{"compound": "SiH(CH3)2-OSiH3 cluster (model of a silylated oxide or low-k film) undergoing Si-O bond scission by water in aqueous solution", "system": "in neat water with 3 additional explicit waters, direct route without adduct formation", "method": "ωB97M-V/SMD//B3LYP-D4", "remark": "this method missed its lab check", "gas-phase electronic part of the Gibbs energy barrier at 25 °C [kJ/mol]": 99.1, "continuum solvation part of the Gibbs energy barrier at 25 °C [kJ/mol]": -25.1, "zero-point part of the Gibbs energy barrier at 25 °C [kJ/mol]": -1.6, "thermal enthalpy part of the Gibbs energy barrier at 25 °C [kJ/mol]": -4.3, "entropic (-TΔS) part of the Gibbs energy barrier at 25 °C [kJ/mol]": 52.7}
{"compound": "the aqueous cleavage of the Zr-O bond of Zr(OH)3-OZr(OH)3 (a cluster model of ZrO2) by F⁻", "system": "4 further explicit waters, etchant at 1 mol/L, a path on which the metal first binds the new group", "method": "ωB97M-V/SMD//B3LYP-D4", "remark": "this method missed its lab check; the metal has fewer neighbors than in many solids, so may react far more easily than its film; the metal may hold too few waters; ωB97M-V's barriers on metals are below measured ones; forms with a further bridge, which can be much lower, were left out", "gas-phase electronic part of the Gibbs energy barrier at 25 °C [kJ/mol]": 79.9, "continuum solvation part of the Gibbs energy barrier at 25 °C [kJ/mol]": -32.0, "zero-point part of the Gibbs energy barrier at 25 °C [kJ/mol]": 0.0, "thermal enthalpy part of the Gibbs energy barrier at 25 °C [kJ/mol]": -3.0, "entropic (-TΔS) part of the Gibbs energy barrier at 25 °C [kJ/mol]": 7.3}
{"compound": "aqueous Zn-Se scission with HBr as the etching species (Zn(OH)(H2O)2-SeH cluster for ZnSe)", "system": "microsolvated by 3 additional H2O, c(preassociated etchant) = 1 mol/L, entering ligand first adds to the metal center", "method": "ωB97M-V/SMD//B3LYP-D4", "remark": "this method missed its lab check; the metal has fewer neighbors than in many solids, so may react far more easily than its film; the metal may hold too few waters; ωB97M-V's barriers on metals are below measured ones", "gas-phase electronic part of the Gibbs energy barrier at 25 °C [kJ/mol]": 91.8, "continuum solvation part of the Gibbs energy barrier at 25 °C [kJ/mol]": -36.7, "zero-point part of the Gibbs energy barrier at 25 °C [kJ/mol]": -4.7, "thermal enthalpy part of the Gibbs energy barrier at 25 °C [kJ/mol]": 1.0, "entropic (-TΔS) part of the Gibbs energy barrier at 25 °C [kJ/mol]": -3.0}
{"compound": "the aqueous oxidation of the Si-Sb bond of SiH2(OH)-SbH2 (a cluster model of antimony-doped silicon) by H2O2 with HF", "system": "3 further explicit waters, etchant at 1 mol/L, its parts already together, one-step oxidation", "method": "ωB97M-V/SMD//B3LYP-D4", "remark": "this method missed its lab check", "gas-phase electronic part of the Gibbs energy barrier at 25 °C [kJ/mol]": 17.1, "continuum solvation part of the Gibbs energy barrier at 25 °C [kJ/mol]": 17.4, "zero-point part of the Gibbs energy barrier at 25 °C [kJ/mol]": 3.5, "thermal enthalpy part of the Gibbs energy barrier at 25 °C [kJ/mol]": -1.3, "entropic (-TΔS) part of the Gibbs energy barrier at 25 °C [kJ/mol]": 54.7}
{"compound": "H2SO5-mediated Si–Si oxidation in water at the SiH(OH)-Si edge unit of a Si(100) cluster model (ten-atom Si cage, dangling bonds saturated with hydrogen)", "system": "extra explicit H2O: 3, etchant: 1 M and preassociated, oxidation: multistep", "method": "ωB97M-V/SMD//B3LYP-D4", "remark": "this method missed its lab check", "gas-phase electronic part of the Gibbs energy barrier at 25 °C [kJ/mol]": 16.3, "continuum solvation part of the Gibbs energy barrier at 25 °C [kJ/mol]": 28.0, "zero-point part of the Gibbs energy barrier at 25 °C [kJ/mol]": 0.7, "thermal enthalpy part of the Gibbs energy barrier at 25 °C [kJ/mol]": -1.5, "entropic (-TΔS) part of the Gibbs energy barrier at 25 °C [kJ/mol]": 60.5}
{"compound": "aqueous-phase reaction of H2O with Si(SiH3)(OH)2-SiH3 (Si cluster model) that breaks the Si-Si bond", "system": "associative reaction in pure water with 6 more waters included explicitly", "method": "ωB97M-V/SMD//B3LYP-D4", "remark": "this method missed its lab check", "gas-phase electronic part of the Gibbs energy barrier at 25 °C [kJ/mol]": 38.6, "continuum solvation part of the Gibbs energy barrier at 25 °C [kJ/mol]": -11.9, "zero-point part of the Gibbs energy barrier at 25 °C [kJ/mol]": 5.0, "thermal enthalpy part of the Gibbs energy barrier at 25 °C [kJ/mol]": -3.9, "entropic (-TΔS) part of the Gibbs energy barrier at 25 °C [kJ/mol]": 55.1}
{"compound": "aqueous reaction GeF3-OSi(OH)3 + F⁻ (Ge–O cleavage, Ge silicate cluster model)", "system": "3 additional explicit H₂O, etchant at 1 mol L⁻¹, associative reaction path", "method": "ωB97M-V/SMD//B3LYP-D4", "remark": "this method missed its lab check", "gas-phase electronic part of the Gibbs energy barrier at 25 °C [kJ/mol]": -8.5, "continuum solvation part of the Gibbs energy barrier at 25 °C [kJ/mol]": 51.8, "zero-point part of the Gibbs energy barrier at 25 °C [kJ/mol]": -3.8, "thermal enthalpy part of the Gibbs energy barrier at 25 °C [kJ/mol]": 0.3, "entropic (-TΔS) part of the Gibbs energy barrier at 25 °C [kJ/mol]": -1.8}
{"compound": "aqueous Si-O scission with H3PO4 as the etching species (SiF3-OSiF3 cluster for SiO2)", "system": "3 additional explicit H₂O, etchant at 1 mol L⁻¹, associative reaction path", "method": "ωB97M-V/SMD//B3LYP-D4", "remark": "this method missed its lab check", "gas-phase electronic part of the Gibbs energy barrier at 25 °C [kJ/mol]": 43.3, "continuum solvation part of the Gibbs energy barrier at 25 °C [kJ/mol]": 2.1, "zero-point part of the Gibbs energy barrier at 25 °C [kJ/mol]": -4.4, "thermal enthalpy part of the Gibbs energy barrier at 25 °C [kJ/mol]": -0.8, "entropic (-TΔS) part of the Gibbs energy barrier at 25 °C [kJ/mol]": -0.6}
{"compound": "the aqueous cleavage of the Si-Si bond of Si(SiH3)3-SiH3 (a cluster model of silicon) by OH⁻ with N(CH3)4⁺", "system": "3 further explicit waters, etchant at 1 mol/L, its parts already together, associative path", "method": "ωB97M-V/SMD//B3LYP-D4", "remark": "this method missed its lab check", "gas-phase electronic part of the Gibbs energy barrier at 25 °C [kJ/mol]": -77.7, "continuum solvation part of the Gibbs energy barrier at 25 °C [kJ/mol]": 72.4, "zero-point part of the Gibbs energy barrier at 25 °C [kJ/mol]": 8.0, "thermal enthalpy part of the Gibbs energy barrier at 25 °C [kJ/mol]": 0.1, "entropic (-TΔS) part of the Gibbs energy barrier at 25 °C [kJ/mol]": 56.7}
{"compound": "Si–N bond-breaking reaction between OH⁻ and a cluster mimicking silicon nitride (SiF3-N(SiH3)2) under aqueous conditions", "system": "4 additional explicit H₂O, etchant at 1 mol L⁻¹, associative reaction path", "method": "ωB97M-V/SMD//B3LYP-D4", "remark": "this method missed its lab check; ωB97M-V's Si-N barriers are far below those from measured etch rates", "gas-phase electronic part of the Gibbs energy barrier at 25 °C [kJ/mol]": 106.4, "continuum solvation part of the Gibbs energy barrier at 25 °C [kJ/mol]": -11.1, "zero-point part of the Gibbs energy barrier at 25 °C [kJ/mol]": -13.0, "thermal enthalpy part of the Gibbs energy barrier at 25 °C [kJ/mol]": -0.9, "entropic (-TΔS) part of the Gibbs energy barrier at 25 °C [kJ/mol]": 0.6}
{"compound": "Si-O bond cleavage in Si(OSiH3)(OH)2-OH by OH⁻(aq), with Si(OSiH3)(OH)2-OH as a model cluster for SiO2", "system": "3 additional explicit H₂O, etchant at 1 mol L⁻¹, associative reaction path", "method": "ωB97M-V/SMD//B3LYP-D4", "remark": "this method missed its lab check", "gas-phase electronic part of the Gibbs energy barrier at 25 °C [kJ/mol]": 29.0, "continuum solvation part of the Gibbs energy barrier at 25 °C [kJ/mol]": 22.1, "zero-point part of the Gibbs energy barrier at 25 °C [kJ/mol]": -1.5, "thermal enthalpy part of the Gibbs energy barrier at 25 °C [kJ/mol]": -2.7, "entropic (-TΔS) part of the Gibbs energy barrier at 25 °C [kJ/mol]": 7.0}
{"compound": "the aqueous cleavage of the Si-N bond of Si(NH2)F2-NHSiH3 (a cluster model of silicon nitride) by H2F3⁻", "system": "3 further explicit waters, etchant at 1 mol/L, associative path", "method": "ωB97M-V/SMD//B3LYP-D4", "remark": "this method missed its lab check; another path, with a much lower barrier, may be taken instead; ωB97M-V's Si-N barriers are far below those from measured etch rates", "gas-phase electronic part of the Gibbs energy barrier at 25 °C [kJ/mol]": -80.2, "continuum solvation part of the Gibbs energy barrier at 25 °C [kJ/mol]": 48.0, "zero-point part of the Gibbs energy barrier at 25 °C [kJ/mol]": 7.5, "thermal enthalpy part of the Gibbs energy barrier at 25 °C [kJ/mol]": -2.7, "entropic (-TΔS) part of the Gibbs energy barrier at 25 °C [kJ/mol]": 61.5}
{"compound": "Ge–O bond cleavage in Ge(OGeH3)2(OH)-OGeH3 (a cluster model of GeO2) by F⁻ in aqueous solution", "system": "3 additional explicit H₂O, etchant at 1 mol L⁻¹, associative reaction path", "method": "ωB97M-V/SMD//B3LYP-D4", "remark": "this method missed its lab check", "gas-phase electronic part of the Gibbs energy barrier at 25 °C [kJ/mol]": -65.0, "continuum solvation part of the Gibbs energy barrier at 25 °C [kJ/mol]": 71.0, "zero-point part of the Gibbs energy barrier at 25 °C [kJ/mol]": 1.8, "thermal enthalpy part of the Gibbs energy barrier at 25 °C [kJ/mol]": -5.8, "entropic (-TΔS) part of the Gibbs energy barrier at 25 °C [kJ/mol]": 70.4}
{"compound": "the aqueous cleavage of the Al-As bond of Al(OH)2(H2O)-AsH2 (a cluster model of AlAs) by water", "system": "3 further explicit waters, in pure water, hydrolysis", "method": "ωB97M-V/SMD//B3LYP-D4", "remark": "this method missed its lab check; the metal has fewer neighbors than in many solids, so may react far more easily than its film; the metal may hold too few waters; ωB97M-V's barriers on metals are below measured ones", "gas-phase electronic part of the Gibbs energy barrier at 25 °C [kJ/mol]": 107.7, "continuum solvation part of the Gibbs energy barrier at 25 °C [kJ/mol]": -70.0, "zero-point part of the Gibbs energy barrier at 25 °C [kJ/mol]": -4.2, "thermal enthalpy part of the Gibbs energy barrier at 25 °C [kJ/mol]": -2.1, "entropic (-TΔS) part of the Gibbs energy barrier at 25 °C [kJ/mol]": 5.3}
{"compound": "breaking of the Si-O bond by H2O attack on Si(CH3)(OH)2-OSiH3 (a molecular model of low-k organosilicate) in aqueous media", "system": "associative reaction in pure water with 6 more waters included explicitly", "method": "ωB97M-V/SMD//B3LYP-D4", "remark": "this method missed its lab check", "gas-phase electronic part of the Gibbs energy barrier at 25 °C [kJ/mol]": 13.6, "continuum solvation part of the Gibbs energy barrier at 25 °C [kJ/mol]": 22.9, "zero-point part of the Gibbs energy barrier at 25 °C [kJ/mol]": 11.0, "thermal enthalpy part of the Gibbs energy barrier at 25 °C [kJ/mol]": -7.8, "entropic (-TΔS) part of the Gibbs energy barrier at 25 °C [kJ/mol]": 64.0}
{"compound": "reaction in which HO2⁻ in water oxidizes the silicon–silicon bond of the Si model cluster Si(OH)3-SiH2SiH3", "system": "3 additional explicit water molecules, 1 M etchant, stepwise oxidation", "method": "ωB97M-V/SMD//B3LYP-D4", "remark": "this method missed its lab check", "gas-phase electronic part of the Gibbs energy barrier at 25 °C [kJ/mol]": 25.4, "continuum solvation part of the Gibbs energy barrier at 25 °C [kJ/mol]": 13.5, "zero-point part of the Gibbs energy barrier at 25 °C [kJ/mol]": -2.2, "thermal enthalpy part of the Gibbs energy barrier at 25 °C [kJ/mol]": -1.8, "entropic (-TΔS) part of the Gibbs energy barrier at 25 °C [kJ/mol]": 4.3}
{"compound": "aqueous-phase Si–Br bond scission in SiH3-Br by water (aided by HF)", "system": "3 additional explicit H₂O, etchant at 1 mol L⁻¹, associative reaction path", "method": "ωB97M-V/SMD//B3LYP-D4", "remark": "this method missed its lab check; another of the molecules may react from a side branch more easily; another path, with a much lower barrier, may be taken instead; rough, as its top isn't a saddle", "gas-phase electronic part of the Gibbs energy barrier at 25 °C [kJ/mol]": -14.6, "continuum solvation part of the Gibbs energy barrier at 25 °C [kJ/mol]": -0.3, "zero-point part of the Gibbs energy barrier at 25 °C [kJ/mol]": 2.3, "thermal enthalpy part of the Gibbs energy barrier at 25 °C [kJ/mol]": 3.1, "entropic (-TΔS) part of the Gibbs energy barrier at 25 °C [kJ/mol]": 39.6}
{"compound": "water-only wet etch step on an oxidized Ti nitride surface (cluster TiF3-NHTi(OH)3, Ti-N bond hydrolyzed)", "system": "neat H₂O, hydrolytic route, 3 added explicit H₂O", "method": "ωB97M-V/SMD//B3LYP-D4", "remark": "this method missed its lab check; the metal has fewer neighbors than in many solids, so may react far more easily than its film; the metal may hold too few waters; ωB97M-V's barriers on metals are below measured ones; forms with a further bridge, which can be much lower, were left out", "gas-phase electronic part of the Gibbs energy barrier at 25 °C [kJ/mol]": 78.9, "continuum solvation part of the Gibbs energy barrier at 25 °C [kJ/mol]": -36.8, "zero-point part of the Gibbs energy barrier at 25 °C [kJ/mol]": -9.6, "thermal enthalpy part of the Gibbs energy barrier at 25 °C [kJ/mol]": 1.7, "entropic (-TΔS) part of the Gibbs energy barrier at 25 °C [kJ/mol]": -3.9}
{"compound": "the aqueous cleavage of the Si-O bond of Si(CH3)F2-OSiH3 (a cluster model of a low-k organosilicate) by OH⁻", "system": "3 further explicit waters, etchant at 1 mol/L, associative path", "method": "ωB97M-V/SMD//B3LYP-D4", "remark": "this method missed its lab check", "gas-phase electronic part of the Gibbs energy barrier at 25 °C [kJ/mol]": 32.3, "continuum solvation part of the Gibbs energy barrier at 25 °C [kJ/mol]": 20.5, "zero-point part of the Gibbs energy barrier at 25 °C [kJ/mol]": -3.4, "thermal enthalpy part of the Gibbs energy barrier at 25 °C [kJ/mol]": -2.9, "entropic (-TΔS) part of the Gibbs energy barrier at 25 °C [kJ/mol]": 4.6}